First-principles data

We ran r²SCAN on Ti2GeO6 (Ibam, No. 72) and found that its calculated band gap is 4.4 eV. When SrZn2N2 (P-3m1, No. 164) is calculated with HSE, the formation energy per atom is -0.3 eV/atom. When As2Te2S (R-3m) is calculated with r2SCAN+D4, the magnetization M is 0.0 μB per atom. When the LiNdSb2 (111) surface (P4/nmm, No. 129) is calculated with r²SCAN, the specific surface energy is 0.8 J/m2. When β-tin (I4_1/amd, No. 141) is calculated with r²SCAN, the shear modulus μ is 25 GPa and the Young's modulus E is 66 GPa. Experiment gives Sn (I41/amd) a shear modulus of 20 GPa and a Young's modulus of 55 GPa (body-centred tetragonal). When La4Ga6O15 (Ima2, No. 46) is calculated with r2SCANh, the εs is 20. We ran r2SCAN, from the optical spectrum on ThMnAl (Imma, No. 74) and found that its ħω_p (Drude) is 3.68 eV. We ran r2SCAN, from the optical spectrum on La3ZnSi3 (Cmcm, No. 63) and found that its ħω_p (Drude) is 1.89 eV. We ran r2SCAN, for the best-conducting or the mean polarisation on V-phase Nb4Ni4Si7 (remark: above a zero of ε1 at 0.31 eV that is too damped to count) and found that its lowest plasmon energy for the most conductive or the average polarisation is 20.62 eV. When ordered Mg0.75Cd0.25Se (P-43m, No. 215) is calculated with r²SCAN, the lattice contribution to the thermal conductivity along a at 300 K (Boltzmann transport, r2SCAN functional) is 9.35 W/(m K), the lattice contribution to the thermal conductivity along b at 300 K (Boltzmann transport, r2SCAN meta-GGA) is 9.35 W/(m K), the κL along c at 300 K (r2SCAN-BTE) is 9.35 W/(m K), the phonon MFP at 50% of cumulative κL at 300 K from the Boltzmann transport equation with r2SCAN is 105.2 nm, the average lattice thermal conductivity κL at 300 K without isotope scattering (Boltzmann transport equation, r2SCAN) is 9.79 W/(m K) and the Γ_4ph/Γ_total of heat-carrying phonons at 300 K (r2SCAN, BTE) is 15.6 %. We ran r2SCAN+U on InMoO4 (Cmmm) and found that its phonon mean free path at 50% cumulative lattice thermal conductivity at 300 K (BTE, r2SCAN+U) is 20.4 nm and its 4-phonon to total scattering rate ratio τ_4ph⁻¹/τ_tot⁻¹ for heat-carrying modes (phonon BTE, r2SCAN+U, 300 K) is 9.1 %. We ran DD-r2SCANH with spin-orbit coupling on Sc2GeTe4 (C2/m) and found that its energy by which the lowest direct gap exceeds the band gap with the DD-r2SCANH functional is 0.06 eV. We ran BSE on r2SCAN on MgGa2SiN4 (Pmn2_1, No. 31) and found that its N K-edge XLD is 2.06 Mb and its E_CBM − E_peak for the first N K-edge XANES peak (BSE) is -1.2 eV. We ran r²SCAN on LiGaCl4 (P21/c) and found that its average volume per atom is 25 A^3/atom. We ran HSE on zircon (ZrSiO4) and found that its lattice thermal conductivity along the most conductive direction at 300 K from the Boltzmann transport equation with HSE06 is 23.66 W/(m K). We ran r²SCAN on the SrCu4Ag (201) surface (Cmmm, No. 65) and found that its WF is 3.4 eV. We ran r²SCAN on Ti2In (P-3m1, No. 164) and found that its magnetization M is 0.3 μB per atom. When NbV3O8 (Cm, No. 8) is calculated with r2SCAN+U, the average volume per atom is 12 A^3/atom. We ran r²SCAN on Mn17Fe12 (I-43m, No. 217) and found that its maximum local moment m_max is 3.74 Bohr magnetons, its magnetization is 0.18 T and its Fermi-level spin polarization magnitude is 5 %. We ran Meep, on r2SCAN on SrRu2Zn2B (P4/mmm, No. 123) and found that its ER of the wire-grid polarizer (WGP) at 248 nm is 17.3 dB and its transmittance of the wire-grid polariser at a wavelength of 248 nm is 42 %. When the LaZnGa3 (110) surface (I4mm, No. 107) is calculated with r²SCAN, the specific surface energy is 1.0 J/m2. When GaAlP2 (P-4m2) (temperature: 300, mass of: Al, mass: 69.7) is calculated with Boltzmann equation in r2SCAN, with Al's mass set to 69.7, the relative coherence contribution to the lattice thermal conductivity at 300 K (BTE, r2SCAN, one element's mass changed) is 0.04 %, the four-phonon contribution to the total scattering rate of heat-carrying phonons at 300 K with one element's mass modified (BTE, r2SCAN) is 15.5 %, the phonon mean free path at 50% cumulative lattice thermal conductivity at 300 K (BTE, r2SCAN, one element's mass changed) is 870.4 nm, the a-axis lattice thermal conductivity κ_lat at 300 K with mass substitution on one element (r2SCAN, phonon BTE) is 104.99 W/(m K), the b-axis lattice thermal conductivity at 300 K (BTE, r2SCAN) with the atomic mass of one element changed is 104.99 W/(m K) and the κph ∥ c (300 K, phonon BTE, DFT-r2SCAN, modified mass for one element) is 104.73 W/(m K). When Ag2BeSiTe4 (I-4, No. 82) is calculated with r²SCAN, the lattice contribution to the thermal conductivity along a at 300 K (Boltzmann transport, r2SCAN functional) is 1.65 W/(m K), the lattice contribution to the thermal conductivity along b at 300 K (Boltzmann transport, r2SCAN meta-GGA) is 1.65 W/(m K), the κL along c at 300 K (r2SCAN-BTE) is 1.39 W/(m K), the phonon MFP at 50% of cumulative κL at 300 K from the Boltzmann transport equation with r2SCAN is 54.9 nm, the average lattice thermal conductivity κL at 300 K without isotope scattering (Boltzmann transport equation, r2SCAN) is 1.58 W/(m K) and the Γ_4ph/Γ_total of heat-carrying phonons at 300 K (r2SCAN, BTE) is 20.4 %. When Bi2TiO5 (Cmc2_1, No. 36) is calculated with HSE, the calculated lowest direct bandgap is 3.92 eV and the calculated band-gap energy (incl. SOC) is 3.60 eV. We ran phonons alone in r2SCAN, at 300 K on Mg2Zr (C2/m, No. 12) and found that its conduction-electron mean free path at 300 K calculated with r2SCAN plus any correction for spin-orbit interaction is 5.6 nm and its intrinsic (phonon-limited) resistivity ρ at 300 K is 36.76 μΩ·cm. When FeAlTiO5 (Cmc2_1, No. 36) (gap: HSE06, wavelength: 589, thickness: 500) is calculated with r2SCAN+U, the calculated Kane parameter Ep for the transition across the lowest direct bandgap is 0.01 eV. When Hg2Cd2ZnTe5 (C2, No. 5) is calculated with r²SCAN, the formation energy per atom is -0.4 eV/atom. We ran r2SCAN, harmonic on Mg4AgZn (I422) and found that its lowest zone-centre optical mode frequency calculated with r2SCAN (negative if imaginary) is 104 1/cm, its frequency of the top phonon branch at Γ at the r2SCAN level, ignoring LO-TO splitting is 247 1/cm, its lowest phonon frequency at cell-doubling wave vectors from r2SCAN (negative values denote imaginary modes) is 32 1/cm, its r2SCAN imaginary soft-mode frequency (most negative value, 0 if none) is 0 1/cm, its highest phonon frequency calculated with r2SCAN is 248 1/cm and its average phonon frequency (r2SCAN) is 162 1/cm. When LaFeRhSi2 (I-4m2) is calculated with r²SCAN, the maximum local moment m_max is 1.91 Bohr magnetons, the magnetization is 0.00 T, the Fermi-level spin polarization magnitude is 0.00 % and the energy change from FM to the most stable non-FM ordering is -127 meV per magnetic atom. When TaNb2B4 (Immm, No. 71) is calculated with r²SCAN, the D_calc is 9.35 g/cm³, the signed distance to the hull of all other phases (positive above) is 15 meV atom⁻¹, the cohesive energy is 7.34 eV/atom and the electronic DOS g(EF) is 0.27 per eV per atom. We ran r2SCAN+U on LiV4O10 (P1, No. 1) and found that its shear modulus μ is 20 GPa and its Young's modulus E is 48 GPa. When TmCuTe2 (R-3m, No. 166) is calculated with r²SCAN (remark: 4f moments left out), the magnetization M is 0.0 μB per atom.